rev-vdW-DF2 gives O2* dissociation to 2 O* on Ir(111) pre-covered with 5.8 O atoms/nm² (1.03 nm² cell) (remark: this method missed its lab check on clean surfaces' barriers) a barrier height from the adsorbed reactant to the transition state of 0.20 eV, an Ea,rev (from separately adsorbed products) of 1.99 eV and a coverage-induced shift of the transition-state energy from its clean-surface value, both relative to the gas phase of 0.31 eV.